DFT results

Co1 Ga4 Rh1 Y2 (Amm2) by r2SCAN meta-GGA -> relative change in magnetic moment per unit volumetric strain, (dM/M)/(dV/V) 2.33, K 92.6 GPa
Sc4NbCo5 (P4/mmm) by r2SCAN meta-GGA -> relative change in magnetic moment per unit volumetric strain, (dM/M)/(dV/V) 1.65, K 114 GPa
Cu1 Ni3 Pd4 (C2/m) by r2SCAN meta-GGA -> relative change in magnetic moment per unit volumetric strain, (dM/M)/(dV/V) 0.64, K 172 GPa
Dy3NiSi2 (Pnma) by r2SCAN meta-GGA (remark: 4f moments left out) -> relative change in magnetic moment per unit volumetric strain, (dM/M)/(dV/V) -0.15, K 83.7 GPa
Mo2FeB2 (P4/mbm) by r2SCAN meta-GGA -> relative change in magnetic moment per unit volumetric strain, (dM/M)/(dV/V) 1.29, K 286 GPa
Mn1 Pt1 Rh1 Zn1 (F-43m) by r2SCAN meta-GGA -> relative change in magnetic moment per unit volumetric strain, (dM/M)/(dV/V) 0.39, K 187 GPa
Al2 Ga1 Sr8 (C2/m) by r2SCAN meta-GGA -> relative change in magnetic moment per unit volumetric strain, (dM/M)/(dV/V) 2.03, K 19.2 GPa
Mn3 Si2 V3 (R32) by r2SCAN meta-GGA -> relative change in magnetic moment per unit volumetric strain, (dM/M)/(dV/V) 7.08, K 88.2 GPa
Sc5 Si3 (I4/mcm) by r2SCAN meta-GGA -> relative change in magnetic moment per unit volumetric strain, (dM/M)/(dV/V) 1.19, K 87.7 GPa
Ga1 Mn5 Se8 (F-43m) by r2SCAN meta-GGA -> relative change in magnetic moment per unit volumetric strain, (dM/M)/(dV/V) 0.42, K 63.9 GPa
Sc6SiTe2 (Pnma) by r2SCAN meta-GGA -> relative change in magnetic moment per unit volumetric strain, (dM/M)/(dV/V) 3.28, K 74.5 GPa
Ba2PtInO6 (Fm-3m) by r2SCAN meta-GGA -> relative change in magnetic moment per unit volumetric strain, (dM/M)/(dV/V) 0.11, K 153 GPa
Al1 Ga2 Y5 (I4/mcm) by r2SCAN meta-GGA -> relative change in magnetic moment per unit volumetric strain, (dM/M)/(dV/V) 0.59, K 60.2 GPa
Ge1 La7 P5 (Cmcm) by r2SCAN+rVV10 -> relative change in magnetic moment per unit volumetric strain, (dM/M)/(dV/V) 1.25, K 66.4 GPa
Fe3 Mn1 W2 (P63/mmc) by r2SCAN meta-GGA -> relative change in magnetic moment per unit volumetric strain, (dM/M)/(dV/V) 2.12, K 223 GPa
Fe1 O7 P2 (P21/m) by r2SCAN+U -> relative change in magnetic moment per unit volumetric strain, (dM/M)/(dV/V) 0.01, K 40.9 GPa
V5Mn6Si (Cmmm) by r2SCAN meta-GGA -> relative change in magnetic moment per unit volumetric strain, (dM/M)/(dV/V) 1.59, K 104 GPa
Co4 Ru1 Sc1 (F-43m) by r2SCAN meta-GGA -> relative change in magnetic moment per unit volumetric strain, (dM/M)/(dV/V) 0.71, K 187 GPa
Ca1 Fe1 Ir1 P2 (I-4m2) by r2SCAN meta-GGA -> relative change in magnetic moment per unit volumetric strain, (dM/M)/(dV/V) 1.17, K 74.8 GPa
Au1 Co4 Ta1 (F-43m) by r2SCAN meta-GGA -> relative change in magnetic moment per unit volumetric strain, (dM/M)/(dV/V) 1.05, K 211 GPa
Ga2 P1 V6 (P-62m) by r2SCAN meta-GGA -> relative change in magnetic moment per unit volumetric strain, (dM/M)/(dV/V) 8.20, K 109 GPa
Au1 Co1 Nb1 (Cmcm) by r2SCAN meta-GGA -> relative change in magnetic moment per unit volumetric strain, (dM/M)/(dV/V) 1.47, K 176 GPa
Cr1 In1 Ti2 (P4/mmm) by r2SCAN meta-GGA -> relative change in magnetic moment per unit volumetric strain, (dM/M)/(dV/V) 3.42, K 121 GPa
Co3 Cu1 Ge4 La2 (P-4m2) by r2SCAN meta-GGA -> relative change in magnetic moment per unit volumetric strain, (dM/M)/(dV/V) 0.72, K 110 GPa